First-principles data

With DFT-r2SCAN, we obtain for Be interstitial migration in Nb (No. 229) (remark: this method missed its lab check) an energy of the highest saddle above the substitutional guest of 1.62 eV.